Computed values

With optB88-vdW, we obtain for PtSeSO8 in Cm (remark: doubtful: it includes the strain energy of another functional's geometry) a ΔE_mix vs. C2/m PtS₂O₈ and C2/m PtSe₂O₈ of 2.606 meV atom⁻¹.